First-principles data

Formula  Space group  Case  Theory  Remark  Substitution energy E_sub [eV]
C54-titanium disilicide  -  W incorporated on the Si sublattice (WSi), 1 in 24  PET-OMat-S (machine-learned potential)  -  1.71
MoAl  Fd-3m  Zn substituting for Al, 1 in 16  HSE06 hybrid DFT  -  0.95
cubic HfIr2Zn  Fm-3m  Al incorporated on the Zn sublattice (AlZn), 1 in 8  HSE06 hybrid DFT  doubtful  -0.99
orthorhombic Hg3Se2Te  Pmm2  In incorporated on the Hg sublattice (InHg) (site 4 of 4), 1 in 12  AM05  doubtful: it includes the strain energy of another functional's geometry  -0.40
TiW6  R-3m  Hf substituting for Ti, 1 in 4  optB88-vdW  doubtful: it includes the strain energy of another functional's geometry  0.54
SbTe  P-3m1  Sc substituting for Sb (site 1 of 3), 1 in 18  HSE06 hybrid DFT  doubtful: it includes the strain energy of another functional's geometry  -3.30
cubic VIr3  Pm-3m  In incorporated on the Ir sublattice (In_Ir), 1 in 24  vdW-DF-cx  doubtful: it includes the strain energy of another functional's geometry  1.58
rhombohedral Ag3SbSe3  R-3  As incorporated on the Sb sublattice (AsSb), 1 in 4  HSE06 hybrid DFT  -  0.69
cubic Sr2CoNbO6  Fm-3m  As incorporated on the O sublattice (AsO), 1 in 24  r2SCAN meta-GGA  -  7.69
rhombohedral Y3ScO6  R-3  In incorporated on the Y sublattice (InY), 1 in 12  PET-OMat-S (machine-learned potential)  -  5.40
NaLaTl2I6  R3  Li substituting for Na, 1 in 4  r2SCAN meta-GGA  -  0.31
PtAg3  Pm-3m  Pd substituting for Pt, 1 in 8  r2SCAN meta-GGA  -  -0.25
RuCu3Zn4  P4/mmm  Ag substituting for Zn, 1 in 16  r²SCAN+SOC  doubtful: it includes the strain energy of another functional's geometry  0.73
orthorhombic HfZr2PtAu2Al3  Amm2  Cu incorporated on the Au sublattice (CuAu), 1 in 8  PET-OMat-S (machine-learned potential)  -  0.82
tetragonal TiIrCo2  P4/mmm  Zr incorporated on the Ti sublattice (ZrTi), 1 in 8  DFT-LDA  doubtful: it includes the strain energy of another functional's geometry  0.51
orthorhombic Ca2Pd3AuGa4  C222  Zn incorporated on the Ga sublattice (ZnGa) (site 2 of 3), 1 in 12  GGA-PBEsol  -  0.36
cubic Y2Sc6O  Fm-3m  N incorporated on the O sublattice (NO), 1 in 4  r2SCAN meta-GGA  -  2.39
tetragonal CaLaPd5P2  P4/mmm  Ba incorporated on the Ca sublattice (BaCa), 1 in 4  GGA-PBEsol  -  1.33
cubic Mn2CoGe  F-43m  Mg incorporated on the Ge sublattice (MgGe), 1 in 8  GGA-PBEsol  doubtful  1.26
In4GaP2As3  P1  Sn substituting for P (next to 1 Ga and 3 In), 1 in 6  r²SCAN+rVV10  doubtful  1.76
wurtzstannite CZTS  -  In incorporated on the Zn sublattice (InZn), 1 in 4  r2SCAN meta-GGA  -  1.26
tetragonal ZrIr5P  P4/mmm  Hf incorporated on the Zr sublattice (HfZr), 1 in 4  SG4  doubtful: it includes the strain energy of another functional's geometry  -0.24
TaAl2  Pnma  Ti substituting for Ta, 1 in 8  GGA-PBEsol  -  -0.56
monoclinic SbTeSe  C2/m  Pb incorporated on the Sb sublattice (PbSb), 1 in 12  DFT-LDA  doubtful: it includes the strain energy of another functional's geometry  -0.02